Crystal  Space group  Theory  Result
Al₃IrCa₃Ge₂  #189  DFT-r2SCAN  absorption of a small sphere in water (400 to 700 nm) 16 μm²/μm³; absorption of a small sphere in water (700 to 1350 nm) 5.7 μm²/μm³
L21 InNi₂U  -  DFT-r2SCAN  permittivity at 633 nm (ε1) -0.26; permittivity at 633 nm (ε2) 17